## Pd4Ag3Te (space group I4/mmm, No. 139), point defect Ag_Pd^×, 32-atom cell, chemical potentials of the pure elements
HSE06 results
remark: doubtful: it includes the strain energy of another functional's geometry
E_form: 0.52 eV

## Ni2CuAl5 (space group R3m, No. 160), point defect V_Ni^× (12-fold site), 32-atom cell, chemical potentials of the pure elements
HSE06 results
remark: doubtful: it includes the strain energy of another functional's geometry
E_form: 1.16 eV